We ran DD-PBE0 on monoclinic GaAlLi2I8 [C2] and found that its computed bandgap energy is 4.88 eV. When orthorhombic TiHf4Sc [Amm2] (-1.2% biaxial strain in the (100) plane) is calculated with r2SCAN, the a-axis lattice constant is 5.010 Å, the b lattice parameter is 9.410 Å, the lattice parameter c is 5.435 Å, the ρ_calc is 10.46 g/cm³, the mean nearest-neighbour distance is 3.069 Å and the shortest Hf–neighbor distance in the first coordination shell is 3.054 Å. We ran MACE-MPA-0 (machine-learned potential) on orthorhombic Pd2NiTi3Ge3 [Amm2] (+4.5% uniaxial strain along [100]) (remark: without LO-TO splitting) and found that its maximum zone-center phonon frequency (no LO-TO splitting) is 259 1/cm. We ran r2SCAN+SOC on MgCu2SiS3Se [Cm] and found that its volume is 19.4 Å^3/atom.